bare Co(0001), ordered monolayer of the thiol C11H25NS (R-SH → RS* + ½ H2, R = 11-aminoundecyl), 4.76 molecules per nm², 1 per cell / rev-vdW-DF2 (remark: this kind of calculation missed its lab check; such tilts were far too large) / angle between the chain axis and the surface normal: 37 deg
hydroxylated rutile SnO2(110), with 4.7 terminal OH and 4.7 bridging OH per nm², ordered monolayer of the aminosilane C12H29NSi (O-H* + R-SiMe2(NMe2) → O-SiMe2R* + HNMe2, R = octyl) / r²SCAN+rVV10 on rev-vdW-DF2 geometries (remark: this kind of calculation missed its lab check; sensitive to the slab's thickness) / packing density with the lower energy per molecule (2.33 vs. 3.11): 2.33 molecules/nm²
amorphous In-Ga-Zn oxide (In:Ga:Zn = 2:1:2), In atom (bonded to 5 O; to 6 O without the defect; 2.72 Å from the defect) at an O vacancy (charge 0; the missing O was bonded to 2 In, 1 Ga and 1 Zn; nearest metals Zn at 1.5 Å, Ga at 1.6 Å, In at 2.7 Å, In at 2.7 Å and Zn at 3.2 Å) / LAK on r²SCAN geometries (remark: such values missed their lab check, which had only other elements; a learned potential made the glass) / QCC C_Q for In-115: -235 MHz
six-coordinated surface site of ScF₃(100), reaction Sc(NMe2)* + F* + Ga(NMe2)3(g) → Sc(NMe2)2* + GaF(NMe2)2(g) at a top Sc atom (originally bonded to 6 F), 1.62 nm^2 surface supercell / rev-vdW-DF2//r²SCAN+rVV10 (remark: not checked against measurements; a state may be metastable) / ligand uptake energy (negative = exothermic): 0.68 eV
amorphous indium gallium zinc oxide with an atomic ratio of In:Ga:Zn = 3:1:2, In atom (with a share of the trapped electrons; neighbours O at 2.06, 2.15 and 2.16 Å; nearest metal In at 2.87 Å; 1.28 Å from the defect) at an O vacancy with one H 4.0 Å away (charge -1; as H on metal; the missing O was bonded to 2 In and 2 Zn; the metals nearest to the vacant site are In at 1.3 Å, In at 1.7 Å, In at 2.8 Å, Zn at 3.8 Å and Ga at 3.8 Å) / LAK ΔSCF on r²SCAN geometries (remark: not checked against measurements; a learned potential made the glass; metals trap two of the electrons, and in HSE06 such forms are almost never as stable as charge +1; without the cell's charged background, about 0.2 eV higher per unit of positive charge) / In 3d core-level shift (CLS) from the mean In binding energy in the pristine film: -0.55 eV
the reaction CH3CH2OH* → CH2CH2OH* + H* on Mo(110) precovered with 2.3 (Cp) per nm², 1.75 nm² cell / harmonic transition-state theory on optB88-vdW//rev-vdW-DF2 (remark: the same calculation in rev-vdW-DF2 missed its lab check on clean surfaces' barriers; any barrier to entering the layer is left out) / log10 of the reactive sticking coefficient at 300 °C, neglecting site blocking by the layer: -3.9
bare zinc-blende ZnS(110), C atom (bonded to H and 2 C) of intact adsorbed acetylacetone (enol), coverage 0.82 per nm² / r²SCAN on r²SCAN+rVV10 geometries (remark: less sure, as electrons probably drifted into a level that the hole pulls down) / final-state Bader charge of C, including the core-hole charge: -1.28 e / Bader electrons gained by the adsorbate upon core-hole creation (overestimates the charge transfer): 0.19
amorphous indium-zinc oxide (2:1 In:Zn), Zn atom (bonded to 5 O at 1.92 to 2.34 Å), melt-quench model no. 4, without defects / HSE06 on r²SCAN geometries (remark: such values missed their lab check; a learned potential made the glass) / nuclear quadrupole coupling constant C_Q of ⁶⁷Zn: -19.4 MHz
amorphous indium gallium zinc oxide with an atomic ratio of In:Ga:Zn = 1:1:4, Zn atom (bonded to 4 O; 3.32 Å from the defect) at an O vacancy holding one H (charge -1; as H on metal; the missing O was bonded to 1 In and 2 Zn; nearest metals Zn at 1.6 Å, Zn at 1.8 Å, In at 1.8 Å, In at 2.8 Å and Zn at 2.8 Å) / HSE06 on r²SCAN geometries (remark: such values missed their lab check; a learned potential made the glass; metals trap two of the electrons, and in HSE06 such forms are almost never as stable as charge +1) / nuclear quadrupole coupling constant C_Q of ⁶⁷Zn: 12.7 MHz
regular Ge-Ge bond with added 2 H near the interface of nitrided GeO₂ on Ge(001), distance from interface 2 into the Ge: 1.1 Å / r²SCAN (remark: one site in one model; shallow levels aren't counted) / stable charge state throughout the Ge band gap: 0.00 e
dehydrated amorphous SiO₂ with strained, exposed Si sites and 1.4 free OH/nm², C atom (bonded to H, 2 C and Mg; C-C 1.37 to 1.48 Å, C-Mg 2.34 Å) of intact adsorbed MgCp2, at a coverage of 0.69/nm² / r²SCAN ΔSCF on r²SCAN+rVV10 geometries (remark: not checked against measurements; one small patch, and a learned potential made the glass; the surface is metastable, as it has a lower form; partly dissociated, with a bond stretched by over 18%; at best metastable, as a reacted form is lower) / initial-state contribution to the C 1s core-level shift relative to C bonded to H, 2 C and Mg in gaseous MgCp2: 1.74 eV
4H-SiC, substitutional beryllium impurity at the silicon site neighboring interstitial hydrogen, 4H polytype, charge -1, on the Si site with 4 C at 1.89 to 1.90 Å, atom: C with 1 Be at 1.79 Å and 3 Si at 1.85 Å, 1.8 Å from the defect / r²SCAN / QTAIM atomic charge of C in the ground state: -2.77 e / Bader charge difference Δq of C (defective minus pristine crystal): -0.04 e
hydroxylated α-Al₂O₃(0001) slab carrying 15.3 bridging OH groups per square nanometer of surface, surface O atom (bonded to 2 Al, and to Al of the adsorbate; level with the adsorbate-free surface's top heavy atom; one of 2 alike) beside the adsorbed product of the step O-H* + O-AlEt2* → (O)2AlEt* + C2H6 (earlier: AlEt3 monomer binds at O-H and loses Et as C2H6), at a coverage of 0.73/nm² / HSE06 ΔSCF on r²SCAN+rVV10 geometries (remark: its lab check passed, but had no case like this; the product may have lower forms) / O 1s binding energy (referenced to the vacuum level of the adsorbate-free surface, calibrated to one measured line): 533.98 eV / E_B(O 1s) − E_B(substrate O 1s): -0.17 eV
reaction Rh(EtCp)(chd)* → Rh(cyclo[C(CHCH3)CHCHCHCH])(chd)* + H* on Rh(111), chd: 1,3-cyclohexadiene / harmonic transition-state theory on rev-vdW-DF2 (remark: this method missed its lab check on barriers; an adsorbate's ring lies on the surface, and has nearly left its metal) / log10 of the reverse rate constant in s⁻¹ at 300 °C, per site at unit coverages: -7.4
H-covered Si(111), reaction Ga(CH3)3(g) + H* → Ga(CH3)2* + CH4(g) (exchange with a surface group; the two bonds swap partners) at a surface Si atom, 1.15 nm² cell / transition-state theory on rev-vdW-DF2//r²SCAN+rVV10 (remark: not checked against measurements) / decadic logarithm of the rate per available site in 1/s, from the gas phase over the barrier, at 1 Torr and 400 °C: -6.1 / decadic logarithm of the rate per available site in 1/s, from the gas phase over the barrier, at 1 Torr and 600 °C: -4.6 / decadic logarithm of the rate per available site in 1/s, from the gas phase over the barrier, at 1 Torr and 800 °C: -3.7 / decadic logarithm of the rate per available site in 1/s, from the gas phase over the barrier, at 1 Torr and 1000 °C: -3.0 / base-10 logarithm of the rate constant (s⁻¹) at 400 °C, with the adsorbed state as the initial state: 3.3 / base-10 logarithm of the rate constant (s⁻¹) at 600 °C, with the adsorbed state as the initial state: 5.3
AP-stacked MgCl₂-on-ZrS₂ bilayer at 50% of the way from AbC AcB to AbC BaC stacking, sites labeled bottom to top, uppercase for anions and lowercase for cations, strained to the same lattice parameter / HSE06-D3(BJ) on r²SCAN+rVV10 geometries (remark: not checked against measurements; sensitive to the layer spacing, which this method didn't relax) / E − E(AbC AcB): 18.98 meV per unit cell
the aqueous oxidation of the Si-H bond of Si(SiH3)2(OH)-H (a cluster model of silicon) by peracetic acid with HF, 3 further explicit waters, etchant at 1 mol/L, its parts already together, multistep oxidation / r²SCAN-D4/SMD//B3LYP-D4 (remark: this method missed its lab check) / Gibbs free energy of the reactant complex relative to the separated reactants at 25 °C: 12.1 kJ/mol / Gibbs free energy at 25 °C of adduct intermediate Int1 referenced to the infinitely separated reactants: 50.6 kJ/mol / Gibbs free energy change from the isolated reactants to the second transition state (involving 4 H transfers) at 25 °C: 52.9 kJ/mol / relative Gibbs energy of the adduct INT2 (25 °C, separated reactants as zero): 39.9 kJ/mol / Gibbs energy of the third transition state relative to the separated reactants (H-O forms, Si-H breaks, O-O breaks and 3 H transfers, 25 °C): 58.2 kJ/mol / free energy of the product complex with respect to the isolated reactants at 25 °C: -422.7 kJ/mol
bulk NiF2 (P42/mnm), etch reaction NiF2(s) + C2H6(g) → NiF(C2H5)(g) + HF(g) / ωB97M-V//r²SCAN+rVV10 (remark: only r2SCAN+rVV10 has a lab check's verdict; another spin state is close in energy) / total reaction energy per atom removed: 4.98 eV
one V atom on a substrate-free GaS single layer with an isolated S vacancy in the uppermost S plane / r²SCAN+rVV10 (remark: not checked against measurements) / penetration barrier through the sheet from the most stable site: 2.76 eV
zinc-blende Si₀.₅Ge₀.₅ (F4̄3m), substitutional tin impurity at the germanium site neighboring interstitial hydrogen, an ordered alloy, charge 0, spin 1/2, about C3v symmetry, nucleus: Ge with 4 Si at 2.39 to 2.41 Å and 1 H at 2.74 Å, 3.88 Å from the atom with the most spin, mean of 3 alike / PBEsol on HSE06 geometries (remark: this charge is never the stable one; sensitive to the k-mesh; rough, as it's sensitive to the k-mesh; the isotropic part lacks core polarization) / ⁷³Ge isotropic HF parameter a: -5.74 MHz / b(⁷³Ge) (hyperfine tensor with A∥ = a + 2b): -1.14 MHz
rhombohedral YOF (R-3m), Nb on Y's site / HSE (remark: less sure for a partly filled d or f shell; the host's gap may be too narrow) / double donor level (+2/+1) above E_v: 3.79 eV / double donor level (+2/+1) below E_c: 2.85 eV / donor level (+1/0) above E_v: 4.30 eV / donor level (+1/0) below E_c: 2.34 eV
Ni(Me-amd)2 adsorbed on Al/Ni-terminated NiAl(110) precovered with 5.5 C2H5 per nm², 1.64 nm² cell, Me-amd: N,N'-dimethylacetamidinate / RPBE//rev-vdW-DF2 (remark: the same calculation in rev-vdW-DF2 missed its lab check on clean surfaces; the layer rearranges into a lower form than its reference) / energy of adsorption (negative = exothermic): 0.45 eV
Ge, mercury on a lattice site, at the measured lattice, charge -1, spin 1/2, about Cs symmetry, nucleus: Hg with 4 Ge at 2.50 to 2.59 Å, part of the defect, 2.59 Å from the atom with the most spin / r²SCAN on HSE06 geometries (remark: probably depends on the cell's size; sensitive to the k-mesh) / net spin within the atom's Voronoi cell: 0.091 electrons
amorphous indium gallium zinc oxide with an atomic ratio of In:Ga:Zn = 10:1:1, O atom (bonded to 4 In at 2.12 to 2.27 Å) (the lower in coupling of 2 such), melt-quench model no. 7, without defects / r²SCAN (remark: such values missed their lab check; a learned potential made the glass) / NQCC C_Q for ¹⁷O: -2.76 MHz / electric-field-gradient (EFG) asymmetry η: 0.71
CH₃CHCHC(ads) → CH₃CCHC(ads) + H(ads) on Al-terminated Ni₂Al₃(101̄1) / RPBE//rev-vdW-DF2 (remark: not checked against measurements) / ΔE of reaction with adsorbates at infinite separation: 0.04 eV
reaction HfH(cyclo[CCHCHCHCH])(NH)* → HfH(NH)* + cyclo[CCHCHCHCH]* on Hf/N-terminated HfN(100) / harmonic transition-state theory on RPBE//rev-vdW-DF2 (remark: a much lower path may exist) / log10 of the forward rate constant in s⁻¹ at 200 °C: -13.0 / log10 of the forward rate constant in s⁻¹ at 300 °C: -8.4 / log10 of the forward rate constant in s⁻¹ at 400 °C: -5.2 / log10 of the reverse rate constant in s⁻¹ at 300 °C, per site at unit coverages: 6.2
C-type Dy₂O₃, interstitial gold, using elemental reference phases for the atomic chemical potentials / rev-vdW-DF2 with HSE06 band edges (remark: a lower state may be missing; the guest's 4f shell is frozen; not checked against measurements) / midgap formation energy: 4.07 eV / most stable charge state with the Fermi level at midgap: 1 e
H interstitial near the interfaces of a HfO₂/SiO₂/Si(110) gate stack, 6.5 Å on the Si side of interface 1, the top Si(110) face under SiO₂, coordinated by 2 Si at charge +1 and by 1 Si at charge -1 / HSE (remark: one site in one model; a metastable level; this method missed its lab check) / energy level above the valence band of silicon for a vertical change of charge state from +1 to 0: 1.06 eV / relaxation energy after the vertical transition from charge +1 to 0: 0.07 eV / energy level above the valence band of silicon for a vertical change of charge state from 0 to +1: 0.91 eV / relaxation energy after the vertical transition from charge 0 to +1: 0.08 eV / configuration coordinate displacement ΔQ for the +1/0 transition: 1.1 amu^½ Å
hydroxylated β-Ga2O3(010), with 5.8 terminal OH and 5.8 bridging OH per nm², reaction O-H* + GaBr3 → O-GaBr2* + HBr (first ligand exchange), 1.37 nm² cell / rev-vdW-DF2//r²SCAN+rVV10 (remark: r2SCAN+rVV10 missed its lab check on barriers; a lower path may exist; the saddle may be that of another motion) / activation barrier, largest rise from a minimum to a saddle: 0.85 eV / transition-state energy relative to the separated reactants: -0.70 eV / barrier for the back reaction out of an intermediate: 0.76 eV
InGaZnO₄ (P2/m), substitutional hafnium impurity at the indium site neighboring the gallium vacancy, ordered cations, on the In site with 6 O neighbours (mean 2.19 Å), spin 0 μB at q = +2 and 1 μB at q = +1, metastable configuration at q = +2 and +1 / DD-r²SCAN (remark: the same atoms are lower as another defect; the spin is unsure; may be a broken-symmetry spin state) / configuration coordinate displacement ΔQ for the +2/+1 transition: 3.87 amu^½ Å / largest atom displacement on changing charge state, +2/+1: 0.27 angstrom
amorphous indium-gallium oxide (1:5 In:Ga), H atom (neighbours Ga at 1.66 Å (which has 3 O), Ga at 1.78 Å (4 O); nearest O at 2.60 and 2.62 Å) at an O vacancy holding one H (charge +1; as H on metal; the missing O was bonded to 3 Ga; nearest metals Ga at 1.7 Å, Ga at 2.1 Å, Ga at 2.2 Å, Ga at 3.4 Å and Ga at 3.6 Å) / LAK on r²SCAN geometries (remark: such values missed their lab check, which had only other elements; a learned potential made the glass; the structure isn't a minimum in HSE06) / ²H quadrupolar coupling constant (C_Q): 0.080 MHz / electric-field-gradient (EFG) asymmetry η: 0.26
first transition state for cleavage of the Si–O bond in the SiO₂ cluster model Si(OH)₂F-OSiH₃ by HF₂⁻ in aqueous solution, 1 further explicit water, etchant at 1 mol/L, associative path; at this point: Si-F forms / B3LYP-D4/C-PCM / silicon–oxygen separation along the bond to the leaving group: 1.638 angstrom / abs(ν_imag): 148 cm⁻¹ / Si-F distance (forming bond): 2.168 angstrom / angle between the incoming and leaving groups at the reaction center: 83 deg